Computed values

Task: estimate the r2SCAN result for Ag2HfF6 [P-62m].
Answer: elastic constant C11 123 GPa, elastic constant C12 90.8 GPa, elastic constant C13 57.5 GPa, elastic constant C33 149 GPa and elastic constant C44 13.9 GPa